DFT results

At the hybrid DFT (HSE06) level, the Mg–Ta complex (Mg(Hf)–Ta(Hf)) in baddeleyite-type hafnium dioxide (charge 0, spin 1/2, about C1 symmetry, nucleus: Hf with 7 O at 2.03 to 2.21 Å, 2.17 Å from the atom with the most spin) (remark: this charge is never the stable one; the isotropic part lacks core polarization) shows an isotropic component of the ¹⁷⁷Hf hyperfine tensor of -19.1 MHz and a ¹⁷⁷Hf dipolar HFC A_dip (A∥ = A_iso + 2A_dip) of -0.88 MHz.